With HSE12s, we obtain for HfMoN2 (space group Pnma) a density of states within about 0.4 eV of the Fermi level of 0.196 states/eV per atom.
Calculations on Rb2OsO4 (space group I-42m) with DFT (PBEsol) yield a static permittivity of 4.9.
Calculations on Mg2AgGaS4 (space group Fmm2) with MN12-SX yield an onset of strong absorption (10 per μm) of 4.240 eV, a reflectance at 589 nm of 14.80 %, a refractive index at 589 nm of 2.251, an extinction coefficient at 589 nm of 0.000, a refractive index at 193 nm of 2.701 and an extinction coefficient at 193 nm of 1.008.
With DFT (PBEsol), we obtain for O replacing N in LiMgBN2 (space group I-4m2) (on 1 of 18 sublattice sites) a calculated widest gap near the Fermi level of 2.259 eV and a calculated gap between filled and empty levels of 0.000 eV.